the gas-phase reaction BeI2 → BeI + I by r²SCAN-D4//PBE0-D3(BJ) (remark: not checked against measurements) → BDE at 298 K 372.2 kJ/mol
reconstructed clean β-Ga<sub>2</sub>O<sub>3</sub>(010) surface after adsorption of 15.3 HF molecules per nm², removal of one surface atom as GaF3(g), A = 1.37 nm² per surface cell by r²SCAN+rVV10 (remark: not checked against measurements; a rebuilt layer, which a real surface needn't reach; an upper bound) → energy cost of removal at the easiest site found, with any ligands abstracted from the surface 3.01 eV
diamond (carbon), H<sub>i</sub> center, charge 0, spin 1/2, about D3d symmetry, nucleus: H with 2 C at 1.13 Å, part of the defect, 1.13 Å from the atom with the most spin by PBEsol on HSE06 geometries → isotropic ¹H HFCC a<sub>iso</sub> -55.0 MHz, T(¹H) (A∥ = A<sub>iso</sub> + 2T) 68.9 MHz, site spin magnetisation (Voronoi-cell integration) 0.115 electrons
amorphous Ga-Zn mixed oxide with a molar Ga-to-Zn ratio of 1:5, O atom (neighbours Ga at 1.87 Å (which has 3 O), Zn at 2.04 Å (4 O), Zn at 2.04 Å (4 O), Zn at 2.14 Å (4 O); 3.43 Å from the defect) at an O vacancy (charge +1; the missing O was bonded to 1 Ga and 3 Zn; nearest metals Ga at 1.7 Å, Zn at 1.8 Å, Zn at 2.8 Å, Zn at 2.8 Å and Zn at 3.1 Å) by LAK on r²SCAN geometries (remark: not checked against measurements; a learned potential made the glass; this form is never the stable one in HSE06) → A<sub>iso</sub>(¹⁷O) -38.1 MHz, smallest-magnitude principal component of the oxygen-17 hyperfine interaction -28.1 MHz, intermediate-magnitude ¹⁷O A-tensor principal component -28.4 MHz, principal value of A(¹⁷O) with the largest magnitude -57.9 MHz